compound, case, theory, remark, result
amorphous Al2O3 surface bearing 7.2 OH groups per nm², "reaction MoCl5 → MoCl4* + Cl* at a full inhibitor layer of (dimethylamino)dimethyl(octyl)silane (bound by SiMe2(nOct)(NMe2) + H* → SiC10H23* + C2H7N; 2.7 per nm²), less one molecule per cell,, A = 1.11 nm², P = 10 Pa", transition-state theory on optB88-vdW//r2SCAN+rVV10, "not checked against measurements; energies may be too low, as the slab itself rearranged; from a constrained structure, not a true saddle; one patch of a glass that a learned potential made; the slab has a lower form; the top may be a constrained point on the way into the layer; with estimated vibrations", log10(k/s⁻¹) from the adsorbed state at 400 °C 9.5
dimerized Si(100)-(2×1) slab bearing one NH2 per dimer along one side of the row and one H per dimer along the other, "reaction BuSH → SBu* + H* (by S-H scission, opening one of the surface's Si-Si bonds; BuSH = butanethiol), A = 1.18 nm², P = 10 Pa", transition-state theory on rev-vdW-DF2//r2SCAN+rVV10, this method missed its lab check on sticking probabilities; with estimated vibrations, log10(k/s⁻¹) from the adsorbed state at 250 °C -4.6